First-principles data

DFT (LDA) predicts that Sn3Br8 (P21/c) has a calculated smallest direct gap of 1.046 eV.

DFT-r2SCAN predicts that BaCuLuS2Te (Cmcm) has a calculated smallest direct gap of 0.919 eV.

DFT-r2SCAN predicts that AlF6InPb (P312) has a calculated smallest direct gap of 3.561 eV.

DFT-HSE06 predicts that Ge5SeSnTe5 (Cm) ([001] axis strained uniaxially by +3%) (remark: doubtful: the cells may differ in a second way, such as a distortion that only some of them made, so their differences needn't come from the stated change) has a calculated smallest direct gap of 0.856 eV.

HSE06+D3(BJ) gives C16H4F10N4 (P-1) (1 GPa) a calculated smallest direct gap of 3.360 eV and a hole mass (harmonic mean over directions) of 3.997 m_e.

evGW0@PBEsol predicts that C8H8N2O2 (C2/c) (4.5 GPa) has a calculated smallest direct gap of 4.371 eV.

DSH predicts that BGaN2 (P3m1) (+1% (0001) biaxial strain) has a calculated smallest direct gap of 5.246 eV.

DD-PBE0 gives C4H6 (C2/m) a calculated smallest direct gap of 8.285 eV.